{"formula": "CaThI6", "sg": "C2/m, No. 12", "xc": "HISS+SOC", "remark": "doubtful", "orientationally averaged effective hole mass (harmonic average) [m_e]": 0.800}
{"formula": "Ca2RhNi3Sb4", "sg": "P-4m2, No. 115", "case": "neutral Sb vacancy (site 3 of 3), 30 atoms/cell", "xc": "r2SCAN meta-GGA", "average DOS within approximately ±0.4 eV of the Fermi level [states/eV per atom]": 0.574}